DFT results

1. ordered In0.4Ga0.4Al0.2As [#160], [1-100] axis strained uniaxially by -2%: DFT-PBE E(ε) − E(0) 2.761 meV per atom, tension-positive uniaxial stress -1.664 GPa
2. SnSiGe2 [P3m1], +2% biaxial strain in the (0001) plane: PET-MAD-S 1.6 (machine-learned potential) E(ε) − E(0) 8.432 meV per atom, avg. in-plane stress (+ = tension) 2.615 GPa
3. Mn2FeNi9 [Cmmm], +2% biaxial strain in the (001) plane, other dimensions held: MACE-MPA-0 (machine-learned potential) E(ε) − E(0) 11.81 meV per atom, avg. in-plane stress (+ = tension) 7.896 GPa
4. ordered W0.5Mo0.5SSe [#187], -3.6% (0001) biaxial strain, out-of-plane dimension fixed: GFN1-xTB (tight binding) (remark: doubtful: it relaxed to a cell whose proportions differ from the given one's by over 8%) E(ε) − E(0) 30.87 meV per atom, avg. in-plane stress (+ = tension) -8.146 GPa
5. Ga3AsSb2 [#44], [010] axis strained uniaxially by -0.5%: DFT-PBEsol E(ε) − E(0) 0.191 meV per atom, tension-positive uniaxial stress -0.442 GPa
6. TaNb2N3 [#38], [100] axis strained uniaxially by +1%: MACE-MPA-0 (machine-learned potential) E(ε) − E(0) 1.464 meV per atom, tension-positive uniaxial stress 4.372 GPa
7. HfWO5 [#31], (010) biaxial strain, ε = +1%: PET-MAD-S 1.6 (machine-learned potential) E(ε) − E(0) 2.996 meV per atom, avg. in-plane stress (+ = tension) 3.246 GPa
8. Al4PAs2Sb [Pmm2], +0.8% uniaxial strain along [100]: PET-MAD-S 1.6 (machine-learned potential) E(ε) − E(0) 0.442 meV per atom, tension-positive uniaxial stress 0.740 GPa
9. diantimony tritelluride (Sb2Te3), two-dimensional crystal, biaxial in-plane strain ε = +3%: DFT-PBEsol E(ε) − E(0) 12.15 meV per atom, average in-plane stress σ_2D (+ tensile, − compressive) 2.132 N/m
10. La5YO9 [#156], (0001) biaxial strain, ε = -1.2%: MACE-MPA-0+D3(BJ) (machine-learned potential) E(ε) − E(0) 3.168 meV per atom, avg. in-plane stress (+ = tension) -2.723 GPa
11. Li5SbO5 [C2/m], -1.5% uniaxial strain along [001]: DFT-PBEsol E(ε) − E(0) 1.561 meV per atom, tension-positive uniaxial stress -3.060 GPa
12. ordered Mg0.75Zn0.25O [#25], (010) biaxial strain, ε = -0.75%: PET-OMat-S (machine-learned potential) E(ε) − E(0) 0.979 meV per atom, avg. in-plane stress (+ = tension) -1.848 GPa
13. Ge11Si [Cm], -1% biaxial strain in the (010) plane: PET-OMAD-S (machine-learned potential) E(ε) − E(0) 1.996 meV per atom, avg. in-plane stress (+ = tension) -1.437 GPa
14. ordered Ge0.5Si0.5O2 [#65], (001) biaxial strain, ε = +0.8%: rigid-ion Morse (force field) E(ε) − E(0) 1.605 meV per atom, avg. in-plane stress (+ = tension) 3.564 GPa
15. SrPbRu2O6 [#121], (001) biaxial strain, ε = -0.5%: MACE-MPA-0 (machine-learned potential) E(ε) − E(0) 0.276 meV per atom, avg. in-plane stress (+ = tension) -0.695 GPa
16. W3MoO12 [Pmm2], +1.2% uniaxial strain along [010]: PET-OMAD-S (machine-learned potential) E(ε) − E(0) 1.228 meV per atom, tension-positive uniaxial stress 2.402 GPa
17. hexagonal-diamond germanium [#194], uniaxial strain ∥ [11-20]: -2.25%, transverse dimensions constant: PET-OMAD-S (machine-learned potential) E(ε) − E(0) 4.837 meV per atom, tension-positive uniaxial stress -3.067 GPa
18. TiNiAl2 [#139], [001] axis strained uniaxially by +3%: DFT-r2SCAN (remark: doubtful) E(ε) − E(0) -1.678 meV per atom, tension-positive uniaxial stress -0.673 GPa
19. zinc silicon nitride (ZnSiN2) [#160], (0001) biaxial strain, ε = -0.8%: PET-OMAD-S (machine-learned potential) E(ε) − E(0) 1.785 meV per atom, avg. in-plane stress (+ = tension) -3.361 GPa
20. Al4HfZrC5 [#160], (0001) biaxial strain, ε = +0.8%: MACE-MPA-0 (machine-learned potential) E(ε) − E(0) 2.062 meV per atom, avg. in-plane stress (+ = tension) 3.311 GPa
21. InGaO3 [#148], [1-100] axis strained uniaxially by -1.6%: DFT-PBEsol E(ε) − E(0) 1.905 meV per atom, tension-positive uniaxial stress -3.388 GPa
22. VNbS4 [#65], (001) biaxial strain, ε = +1%: MACE-MPA-0 (machine-learned potential) E(ε) − E(0) 1.768 meV per atom, avg. in-plane stress (+ = tension) 1.469 GPa
23. In5GaSe6, two-dimensional crystal, biaxial in-plane strain ε = -0.75%: DFT-r2SCAN E(ε) − E(0) 0.998 meV per atom, average in-plane stress σ_2D (+ tensile, − compressive) -0.598 N/m
24. Ca3Ga8 [#71], (001) biaxial strain, ε = -1%: PET-OMat-S (machine-learned potential) E(ε) − E(0) 1.274 meV per atom, avg. in-plane stress (+ = tension) -0.902 GPa